{"formula": "Sc2InC", "sg": "P63/mmc", "xc": "r²SCAN", "shear modulus of elasticity [GPa]": 60, "elastic modulus [GPa]": 148}
{"formula": "beta-Mo2N", "xc": "r2SCAN+rVV10", "shear modulus of elasticity [GPa]": 99, "elastic modulus [GPa]": 270, "lab value": "Mo2N (fcc, Fm-3m): Young's modulus 401 GPa (film, nanoindentation)"}
{"formula": "TiMo4", "sg": "R-3m", "xc": "r²SCAN", "shear modulus of elasticity [GPa]": 100, "elastic modulus [GPa]": 262}
{"formula": "Cs3CdTe3", "sg": "P-1", "xc": "r2SCAN+rVV10", "shear modulus of elasticity [GPa]": 6, "elastic modulus [GPa]": 16}
{"formula": "Pr2CuGa3", "sg": "P3m1", "xc": "r²SCAN", "shear modulus of elasticity [GPa]": 26, "elastic modulus [GPa]": 68}
{"formula": "TiCoNi2", "sg": "Cmcm", "xc": "r²SCAN", "shear modulus of elasticity [GPa]": 102, "elastic modulus [GPa]": 262}
{"formula": "CaSiO3", "sg": "P21/c", "xc": "r²SCAN", "shear modulus of elasticity [GPa]": 48, "elastic modulus [GPa]": 124}
{"formula": "TaBSe", "sg": "R-3m", "xc": "r2SCAN+rVV10", "shear modulus of elasticity [GPa]": 53, "elastic modulus [GPa]": 130}
{"formula": "rock-salt HfN", "xc": "GGA-PBEsol", "shear modulus of elasticity [GPa]": 165, "elastic modulus [GPa]": 416, "lab value": "shear modulus 202 GPa (cubic), Young's modulus 411 GPa (rock salt)"}
{"formula": "Zr3Si2", "sg": "P4/mbm", "xc": "GGA-PBEsol", "shear modulus of elasticity [GPa]": 94, "elastic modulus [GPa]": 230}
{"formula": "Na2Ni2C12O12·2H2O", "sg": "P21/c", "xc": "r²SCAN", "shear modulus of elasticity [GPa]": 25, "elastic modulus [GPa]": 64}
{"formula": "L21 Cu2HfAl", "xc": "r²SCAN", "shear modulus of elasticity [GPa]": 59, "elastic modulus [GPa]": 157}